Computed values

KPt2As2 (I4/mmm) by PET-OMat-S (machine-learned potential) => enthalpy of formation -0.42 eV atom⁻¹
Bi2PS (R-3m) by RPA@r2SCAN (remark: doubtful: it includes the strain energy of another functional's geometry) => enthalpy of formation -0.05 eV atom⁻¹
Cu<sub>2</sub>NiAl<sub>3</sub> (P4/mmm, tetragonal) by DFT-PBEsol => enthalpy of formation -0.37 eV atom⁻¹
Ti<sub>4</sub>NbC<sub>4</sub> (I4/m, tetragonal) by r2SCAN+SOC => enthalpy of formation -0.94 eV atom⁻¹
LaRu2SiAs (I4mm) by AM05 => enthalpy of formation -0.88 eV atom⁻¹
RuCuBi<sub>2</sub>O<sub>6</sub> (R3, rhombohedral) by AM05 (remark: not the ground state; doubtful) => enthalpy of formation -0.97 eV atom⁻¹
CuAgB<sub>2</sub>S<sub>4</sub> (I-4, tetragonal) by DFT (LDA) => enthalpy of formation -0.44 eV atom⁻¹
MgSnO<sub>3</sub> (Pnma, orthorhombic) by MACE-MPA-0 (machine-learned potential) => enthalpy of formation -2.17 eV atom⁻¹
Nb2CrZn (P4/mmm) by DFT-r2SCAN => enthalpy of formation 0.06 eV atom⁻¹
CaGeIn<sub>4</sub>O<sub>8</sub> (R3m, rhombohedral) by DFT-PBEsol => enthalpy of formation -1.73 eV atom⁻¹
Mg<sub>3</sub>V<sub>2</sub>O<sub>8</sub> (R-3m, rhombohedral) by RPA@r2SCAN => enthalpy of formation -2.74 eV atom⁻¹
SrLaZn<sub>2</sub>Sb<sub>2</sub> (P-3m1, trigonal) by vdW-DF-cx => enthalpy of formation -0.66 eV atom⁻¹
RbBi<sub>2</sub> (Fd-3m, cubic) by MACE-MPA-0 (machine-learned potential) => enthalpy of formation -0.28 eV atom⁻¹
HfN (P6<sub>3</sub>/mmc, hexagonal) by RPA@r2SCAN => enthalpy of formation -1.75 eV atom⁻¹ [expt.: HfN (NaCl type, Fm-3m): formation enthalpy -369.4 kJ/mol]
WTi<sub>4</sub>C<sub>5</sub> (I4/m, tetragonal) by DFT-PBEsol => enthalpy of formation -0.82 eV atom⁻¹
TaMoCN (P-3m1, trigonal) by DFT-PBEsol => enthalpy of formation -0.53 eV atom⁻¹